First-principles data

With LDA, we obtain for PdSr2 in No. 225 a single-crystal elastic constant C11 of 82.49 GPa, a single-crystal elastic constant C12 of 12.92 GPa and a single-crystal elastic constant C44 of -3.23 GPa.
With r2SCAN, we obtain for Au2MgSiTe4 in No. 121 (remark: without LO-TO splitting) a maximum zone-center phonon frequency (no LO-TO splitting) of 336 cm^-1.